Computed values

Q: What does RPBE ΔSCF on r2SCAN+rVV10 geometries give for a surface Ru atom (bonded to H, 6 Al and 4 Ru; level with the adsorbate-free surface's top heavy atom) beside reacted HCl (split into Cl (on Al and Ru) and H (on Ru)) on RuAl(110) (clean surface) (coverage 1.00 per nm²) (remark: its lab check passed, but had no case like this; other products may be lower)?
A: The Ru 3d5/2 binding energy shift relative to the substrate peak is -0.07 eV.